Simulation summary

Q: What does PBEsol+D3 give for Al-site Ge (4-fold site) in θ-alumina (1/24 substitution) (remark: doubtful: it includes the strain energy of another functional's geometry)?
A: The substitution energy is 5.77 eV.

Task: estimate the PBEsol+D3(BJ) result for orthorhombic CsHg2TlSe4 (space group No. 23).
Answer: mean atomic volume 30.5 Å3/atom

Task: estimate the DFT-PBEsol result for a (11-20)-oriented rhombohedral Mn2Fe4Ni surface (space group No. 166) (thickness t = 4.8 Å) (remark: doubtful).
Answer: mean nearest-neighbour distance 2.347 Å, film thickness t from the outermost nuclear positions 3.760 Å and smallest interatomic separation 2.317 Å

Task: estimate the r2SCAN+D3(BJ)-ATM result for a sheet of orthorhombic OsOF3 (space group No. 63) (2 ML) (remark: doubtful).
Answer: mean density of states in a window of roughly ±0.2 eV centred on EF 0.143 states/eV per atom

Q: What does DFT-PBEsol give for a (100)-oriented tetragonal UCuSb2 surface (space group No. 129) (thickness t = 12.9 Å)?
A: The total magnetic moment per atom is 0.57 μB/atom.

Task: estimate the PET-MAD-S 1.6 (machine-learned potential) result for rhombohedral HfSnS2 (space group No. 166).
Answer: mean atomic volume 23.6 Å3/atom

Q: What does HISS give for In-site Cd in hexagonal Y3Rh2AuIn3 (space group No. 189) (dopant: Cd, 16.7%)?
A: The mean density of states in a window of roughly ±0.4 eV centred on EF is 0.450 states/eV per atom.

Q: What does DFT-HSE06 give for a neutral H interstitial in orthorhombic Y5Ge3 (space group No. 69) (32 atoms/cell)?
A: The mean density of states in a window of roughly ±0.4 eV centred on EF is 0.698 states/eV per atom.

Q: What does TM give for a (101)-oriented tetragonal Ta5Pd surface (space group No. 123) (thickness t = 12.4 Å)?
A: The workfunction is 3.73 eV.

Q: What does DFT-HSE06 give for a (001)-oriented monoclinic Hf2V2C3 surface (space group No. 12) (thickness t = 10.0 Å)?
A: The total magnetic moment per atom is 0.22 μB/atom.

Q: What does r2SCAN+SOC give for a substitutional Pd atom in bcc molybdenum (1/32 substitution) (remark: doubtful)?
A: The mean density of states in a window of roughly ±0.4 eV centred on EF is 0.643 states/eV per atom.

Task: estimate the DFT-HSE06 result for Ge substituting for Al (site 4 of 4) in Ga4Al4AsSb7 (space group Cm) (1 in 12).
Answer: calculated maximum gap around the Fermi energy 0.747 eV and calculated energy of the lowest unoccupied state relative to the highest occupied state 0.000 eV

Q: What does MVS give for tetragonal VNi12Ga3 (space group No. 123)?
A: The mean density of states in a window of roughly ±0.4 eV centred on EF is 0.711 states/eV per atom, the near-EF spin polarization is -45.75 % and the maximum local spin moment is 0.381 μB.

Task: estimate the DFT-r2SCAN result for a neutral Sc-on-Y antisite (site 1 of 2) in La2Y3ScTe6 (space group P-1) (36-atom cell).
Answer: mean outward relaxation of the nearest neighbours around the defect -0.074 Å and largest displacement of a host atom 0.105 Å

Q: What does DFT-HSE06 give for a (001)-oriented orthorhombic ordered K0.5Li0.5CuCl2 surface (space group No. 23) (thickness t = 12.0 Å)?
A: The calculated lowest direct bandgap is 3.901 eV.

Q: What does DFT-HSE06 give for Ca substituting for Rb in CsRb2MgBr5 (space group Immm) (1 in 8)?
A: The calculated maximum gap around the Fermi energy is 4.499 eV and the calculated energy of the lowest unoccupied state relative to the highest occupied state is 0.000 eV.

Task: estimate the PET-OMAD-S (machine-learned potential) result for a neutral Pd vacancy (6-fold site) in MgZrPd (space group P31m) (27-atom cell, from the pure elements).
Answer: energy of formation 1.25 eV

Q: What does r2SCAN+D3(BJ) give for a neutral Be-on-Zn antisite defect in tetragonal BeZnSe2 (space group No. 115) (supercell size: 32 atoms, reference: pure elements)?
A: The energy of formation is -0.18 eV.

Q: What does DFT-HSE06 give for monoclinic Mg3LuSc2N3O3 (space group No. 12)?
A: The mean atomic volume is 11.0 Å3/atom.

Q: What does DFT-r2SCAN give for cubic U3WN8 (space group No. 221)?
A: The CBM effective mass is 0.94 m_e.

Q: What does DFT (LDA) give for a (11-20)-oriented hexagonal CaPtAs surface (space group No. 187) (thickness t = 10.5 Å) (remark: doubtful: it includes the strain energy of another functional's geometry)?
A: The surface energy γ is 1.21 J m-2.

Task: estimate the r2SCAN+SOC result for a sheet of Bi2SbGaTe6 (remark: doubtful).
Answer: IP 5.16 eV

Task: estimate the r2SCAN+SOC result for monoclinic Au4Ag (space group No. 12) (remark: doubtful: it includes the strain energy of another functional's geometry).
Answer: heat of formation -0.04 eV atom⁻¹

Q: What does DFT-PBEsol give for orthorhombic Ba4Cu3AuAs4 (space group No. 44)?
A: The mean density of states in a window of roughly ±0.4 eV centred on EF is 0.207 states/eV per atom and the formation energy referenced to the P63/mmc phases of BaCuAs and BaAuAs is 4.739 meV atom⁻¹.

Q: What does DFT (LDA) give for a neutral Zr-on-Sc antisite defect in tetragonal MgScZr (space group No. 129) (24 atoms/cell)?
A: The mean density of states in a window of roughly ±0.4 eV centred on EF is 0.999 states/eV per atom.

Q: What does DFT-HSE06 give for the (11-20) surface of WMoGe2 (space group P-6m2) (11.1 Å film) (remark: doubtful: it includes the strain energy of another functional's geometry)?
A: The surface energy γ is 2.31 J m-2.

Task: estimate the DFT-PBEsol result for a (110)-oriented cubic LiMgPtSb surface (space group No. 216) (thickness t = 6.9 Å).
Answer: workfunction 2.72 eV

Task: estimate the DFT-r2SCAN result for the neutral Hg self-interstitial in trigonal ordered Hg0.5Zn0.5Se (space group No. 156) (48 atoms/cell).
Answer: calculated maximum gap around the Fermi energy 0.289 eV and calculated energy of the lowest unoccupied state relative to the highest occupied state 0.289 eV

Q: What does PBEsol+D3(BJ) give for tetragonal MgLa2SiO6 (space group No. 87) (remark: doubtful: it includes the strain energy of another functional's geometry)?
A: The heat of formation is -3.41 eV atom⁻¹.

Task: estimate the BLYP result for CaMg5Se6 (space group P31m) (remark: doubtful: it includes the strain energy of another functional's geometry).
Answer: formation energy referenced to the P63mc phases of MgSe and CaSe 24.73 meV atom⁻¹

Task: estimate the DFT-HSE06 result for a neutral S-on-B antisite defect in monoclinic SrYBS4 (space group No. 11) (supercell size: 28 atoms, reference: pure elements) (remark: doubtful: it includes the strain energy of another functional's geometry).
Answer: energy of formation 4.19 eV

Task: estimate the DFT-r2SCAN result for Ga-site Sn in tetragonal AgGa2AsSe2 (space group No. 119) (1/10 substitution).
Answer: a-axis lattice constant 4.038 Å, unit cell dimension c 18.22 Å, average nearest-neighbor distance at the 4-coordinate dopant site 2.708 Å and per-atom volume change ΔV/V0 2.176 %